compound & space group & system & functional & remark & result \\
\hline
am-InGaZnO$_4$ with a surface OH concentration of 6.9 per nm² & - & C atom (in C11H24N3Zr; bonded to 3 H and N; one of 6 alike) of reacted ZrCp(NMe2)3 (turned into C11H24N3Zr (with H from the slab, on Ga and O)), coverage 0.86 per nm² & HSE06 ΔSCF on r2SCAN+rVV10 geometries & its lab check passed, but had no case like this; one small patch, and a learned potential made the glass; the surface is metastable, as it has a lower form; other products may be lower & core-level C 1s binding energy (from the vacuum level of the adsorbate-free surface, calibrated to one measured line) 291.22 eV \\
F on O's site in amorphous Ga2O3 & - & at an O site originally bonded to Ga at 1.86 Å, Ga at 1.89 Å, Ga at 1.96 Å & r2SCAN & a learned potential made the glass; not checked against measurements; one site in one model; includes a lasting rearrangement of the glass & transition level below conduction band (+1/-1) -0.30 eV \\
glassy In$_2$O$_3$ & - & O atom (of a hydroxyl; neighbours In at 2.27 Å (which has 6 O), In at 2.33 Å (6 O); H at 0.978 Å; 0.98 Å from the defect) at interstitial H (charge +1; as a hydroxyl; nearest metals In at 2.6 Å, In at 2.8 Å, In at 2.9 Å, In at 3.2 Å and In at 3.3 Å), 1 eV broadening, energy scale calibrated to ZnO's measured peak & r2SCAN with a full core hole & not checked against measurements; a learned potential made the glass & peak cross-section of the O K-edge absorption (1st of 2 peaks) 1.50 Mb; peak cross-section of the O K-edge absorption (2nd of 2 peaks) 0.96 Mb \\
gas-phase dissociative ionization e⁻ + GaH(OMe)2 → Ga(OMe)2 + H⁺ + 2 e⁻ & - & - & B2GP-PLYP-D3(BJ)//ωB97X-D3(BJ) & not checked against measurements & thermochemical threshold energy at 0 K 16.91 eV \\
NH$_2$-terminated α-cristobalite SiO$_2$(101) (4.9 NH$_2$/nm²) & - & band of the symmetric N-H stretch of weakly hydrogen-bonded NH2 bonded to Si (the lower in wavenumber of 2 such; 4 modes per cell) at the reacting site before the step N-H* + HfCl4 → N-HfCl3* + HCl, 1.6 nm² cell & HSE06-D3(BJ) & not checked against measurements; one of several forms of this termination & infrared intensity (per cell, field normal to the surface) 23 km/mol \\
(211) NbAl$_3$ surface & I4/mmm, no. 139 & outer planes as cut: Al/Nb/Al/Al at depths of 0.0/0.4/0.8/1.3 Å, axes: 3.8 × 3.8 × 8.6 Å & rev-vdW-DF2 & not checked against measurements & work function 4.1 eV \\
surface reaction Al(CH$_3$)$_2$(ads) + WO$_2$Cl$_2$(ads) → Al(CH$_3$)$_2$Cl(ads) + WO$_2$Cl(ads) on W(110) & - & - & RPBE//rev-vdW-DF2 & this method puts whole depositions too far uphill; a pose with a barely broken bond is lower & reaction energy (each species adsorbed separately) -0.48 eV \\
Si-terminated NbSi$_2$(10$\bar{1}$2) surface with one Si atom at 4.1 Å depth replaced by Ge & - & - & BEEF-vdW on rescaled rev-vdW-DF2 geometries & the same calculation in rev-vdW-DF2 missed its lab check on pure metals & substitution energy (Ge taken from solid Ge, Si returned to solid Si) 0.49 eV \\